the gas-phase dissociative ionization e⁻ + HfF4(thf) → HfF3(thf) + F⁺ + 2 e⁻, thf: tetrahydrofuran | PBE0-D3(BJ)//ωB97X-D3(BJ) (remark: not checked against measurements) | thermochemical threshold Eth(0 K): 24.27 eV